Simulation summary

interstitial H in amorphous InGaZnO4, 168-atom sample no. 5 by HISS (remark: a learned potential made the glass; the activation energy is too high, to judge by measurements; the highest saddle's energy is only estimated) -> percolation barrier for migration, referenced to the deepest site, charge +1 1.38 eV
a-SiO<sub>2</sub> with OH coverage of 4.1 nm⁻², F atom (in a molecule with no bond to the surface; bonded to C; F-C 1.36 Å; one of 2 alike) of intact adsorbed hexafluorobutadiene, coverage 0.69 per nm² by r2SCAN+rVV10 (remark: one small patch, and a learned potential made the glass; the surface is metastable, as it has a lower form) -> Δz above the uppermost heavy atom of the adsorbate-free surface 0.1 Å